Calculated properties

crystal & space group & case & method & remark & result \\
\hline
monoclinic hafnium dioxide & P2$_1$/c & (Ta$_{Hf}$–Sr$_{Hf}$) defect complex, ground-state configuration in each charge state & HSE06 hybrid DFT & the supercell may bias an open shell's anisotropy; not checked against measurements & minimum eigenvalue of the elastic dipole tensor P(q = -2), electron chemical potential at the VBM (positive for a defect that expands the host) 9.4 eV; middle principal elastic dipole moment at charge -2, Fermi level at VBM (sign convention: positive expands the crystal) 14.7 eV; largest principal value of the elastic dipole tensor in charge state -2 with the Fermi level at the VBM (positive for lattice expansion) 23.2 eV \\
low quartz (silicon dioxide) & - & (O$_{i}$–S$_{O}$) defect complex, ground-state configuration in each charge state & HSE06 hybrid DFT & not checked against measurements & algebraically smallest eigenvalue of P$_{ij}$, the elastic dipole tensor, in the 0 charge state (positive if the crystal expands) 1.6 eV; middle principal value of the elastic dipole tensor P$_{ij}$ at q = 0 (positive = expands the crystal) 4.1 eV; largest eigenvalue of the defect force-dipole tensor at charge 0 (positive when the defect expands the lattice) 19.2 eV \\
wurtzite aluminum nitride & - & (Si$_{Al}$–Sc$_{Al}$) defect complex, ground-state configuration in each charge state & DD-r2SCAN & not checked against measurements & minimum eigenvalue of the elastic dipole tensor P(q = +1), electron chemical potential at the VBM (positive for a defect that expands the host) 1.9 eV; middle principal elastic dipole moment at charge +1, Fermi level at VBM (sign convention: positive expands the crystal) 4.5 eV; largest principal value of the elastic dipole tensor in charge state +1 with the Fermi level at the VBM (positive for lattice expansion) 7.5 eV \\
CuAu-I ordered GaInAs$_2$ & - & Ag$_{Ga}$, ordered phase of the alloy, minimum-energy defect configuration at each q & DD-r2SCAN & the spin is unsure; not checked against measurements & algebraically smallest eigenvalue of P$_{ij}$, the elastic dipole tensor, in the 0 charge state (positive if the crystal expands) -3.9 eV; middle principal value of the elastic dipole tensor P$_{ij}$ at q = 0 (positive = expands the crystal) 4.7 eV; largest eigenvalue of the defect force-dipole tensor at charge 0 (positive when the defect expands the lattice) 4.7 eV \\
monoclinic zirconium oxide & P2$_1$/c & (La$_{Zr}$–Cl$_{O}$) defect complex, ground-state configuration in each charge state & HSE06 hybrid DFT & not checked against measurements & minimum eigenvalue of the elastic dipole tensor P(q = +2), electron chemical potential at the VBM (positive for a defect that expands the host) 18.7 eV; middle principal elastic dipole moment at charge +2, Fermi level at VBM (sign convention: positive expands the crystal) 29.3 eV; largest principal value of the elastic dipole tensor in charge state +2 with the Fermi level at the VBM (positive for lattice expansion) 32.6 eV \\
diamond cubic silicon & - & (Se$_{Si}$–S$_{Si}$) defect complex, ground-state configuration in each charge state & HSE06 hybrid DFT & - & minimum eigenvalue of the elastic dipole tensor P(q = +1), electron chemical potential at the VBM (positive for a defect that expands the host) -1.0 eV; middle principal elastic dipole moment at charge +1, Fermi level at VBM (sign convention: positive expands the crystal) -1.0 eV; largest principal value of the elastic dipole tensor in charge state +1 with the Fermi level at the VBM (positive for lattice expansion) 10.7 eV \\
zinc-blende gallium antimonide & F$\bar{4}$3m & V$_{Ga}$, ground-state configuration in each charge state & DD-r2SCAN & the spin is unsure; not checked against measurements & minimum eigenvalue of the elastic dipole tensor P(q = -1), electron chemical potential at the VBM (positive for a defect that expands the host) -9.7 eV; middle principal elastic dipole moment at charge -1, Fermi level at VBM (sign convention: positive expands the crystal) -9.7 eV; largest principal value of the elastic dipole tensor in charge state -1 with the Fermi level at the VBM (positive for lattice expansion) -2.8 eV \\
zinc-blende AlAs & F-43m & Be on Al's site next to a vacancy of As, in its lowest form at each charge & HSE06 hybrid DFT & not checked against measurements & algebraically smallest eigenvalue of P$_{ij}$, the elastic dipole tensor, in the 0 charge state (positive if the crystal expands) -13.9 eV; middle principal value of the elastic dipole tensor P$_{ij}$ at q = 0 (positive = expands the crystal) -13.9 eV; largest eigenvalue of the defect force-dipole tensor at charge 0 (positive when the defect expands the lattice) -3.7 eV \\
hafnium orthosilicate (HfSiO$_4$) & I4$_1$/amd & (P$_{Si}$–P$_{Si}$) defect complex, ground-state configuration in each charge state & r2SCAN meta-GGA & not checked against measurements & algebraically smallest eigenvalue of P$_{ij}$, the elastic dipole tensor, in the 0 charge state (positive if the crystal expands) 2.5 eV; middle principal value of the elastic dipole tensor P$_{ij}$ at q = 0 (positive = expands the crystal) 3.1 eV; largest eigenvalue of the defect force-dipole tensor at charge 0 (positive when the defect expands the lattice) 6.9 eV \\
HfZrO4 & Pc & C on O's site next to Sr on Hf's site, an ordered alloy, in its lowest form at each charge & r2SCAN meta-GGA & not checked against measurements & algebraically smallest eigenvalue of P$_{ij}$, the elastic dipole tensor, in the 0 charge state (positive if the crystal expands) 16.1 eV; middle principal value of the elastic dipole tensor P$_{ij}$ at q = 0 (positive = expands the crystal) 23.8 eV; largest eigenvalue of the defect force-dipole tensor at charge 0 (positive when the defect expands the lattice) 36.2 eV \\
α-quartz germanium oxide & P3$_1$21 & (N$_{O}$–Al$_{Ge}$) defect complex, ground-state configuration in each charge state & r2SCAN meta-GGA & the supercell may bias an open shell's anisotropy; not checked against measurements & algebraically smallest eigenvalue of P$_{ij}$, the elastic dipole tensor, in the 0 charge state (positive if the crystal expands) 0.3 eV; middle principal value of the elastic dipole tensor P$_{ij}$ at q = 0 (positive = expands the crystal) 1.5 eV; largest eigenvalue of the defect force-dipole tensor at charge 0 (positive when the defect expands the lattice) 4.1 eV \\
θ-aluminium oxide & - & (Hf$_{Al}$–F$_{O}$) defect complex, ground-state configuration in each charge state & r2SCAN meta-GGA & not checked against measurements & minimum eigenvalue of the elastic dipole tensor P(q = -2), electron chemical potential at the VBM (positive for a defect that expands the host) 16.3 eV; middle principal elastic dipole moment at charge -2, Fermi level at VBM (sign convention: positive expands the crystal) 23.8 eV; largest principal value of the elastic dipole tensor in charge state -2 with the Fermi level at the VBM (positive for lattice expansion) 25.8 eV \\
4H-silicon carbide & P6$_3$mc & (V$_{Si}$–B$_{Si}$) defect complex, ground-state configuration in each charge state & DD-r2SCAN & the spin is unsure; the pair may not be bound; not checked against measurements & minimum eigenvalue of the elastic dipole tensor P(q = -2), electron chemical potential at the VBM (positive for a defect that expands the host) -9.8 eV; middle principal elastic dipole moment at charge -2, Fermi level at VBM (sign convention: positive expands the crystal) -4.5 eV; largest principal value of the elastic dipole tensor in charge state -2 with the Fermi level at the VBM (positive for lattice expansion) -0.2 eV \\
cubic scandium(III) oxide & - & (V$_{O}$–Mg$_{Sc}$) defect complex, ground-state configuration in each charge state & r2SCAN meta-GGA & not checked against measurements & minimum eigenvalue of the elastic dipole tensor P(q = +1), electron chemical potential at the VBM (positive for a defect that expands the host) -2.8 eV; middle principal elastic dipole moment at charge +1, Fermi level at VBM (sign convention: positive expands the crystal) -0.1 eV; largest principal value of the elastic dipole tensor in charge state +1 with the Fermi level at the VBM (positive for lattice expansion) 2.1 eV \\
C & Fd-3m & Sn on C's site next to interstitial H, in its lowest form at each charge & r2SCAN meta-GGA & the pair may not be bound & minimum eigenvalue of the elastic dipole tensor P(q = -1), electron chemical potential at the VBM (positive for a defect that expands the host) 43.5 eV; middle principal elastic dipole moment at charge -1, Fermi level at VBM (sign convention: positive expands the crystal) 55.2 eV; largest principal value of the elastic dipole tensor in charge state -1 with the Fermi level at the VBM (positive for lattice expansion) 89.5 eV \\
bixbyite In2O3 & Ia-3 & Ga on In's site next to a vacancy of O, in its lowest form at each charge & r2SCAN meta-GGA & not checked against measurements & minimum eigenvalue of the elastic dipole tensor P(q = +2), electron chemical potential at the VBM (positive for a defect that expands the host) -7.3 eV; middle principal elastic dipole moment at charge +2, Fermi level at VBM (sign convention: positive expands the crystal) -4.5 eV; largest principal value of the elastic dipole tensor in charge state +2 with the Fermi level at the VBM (positive for lattice expansion) -3.3 eV \\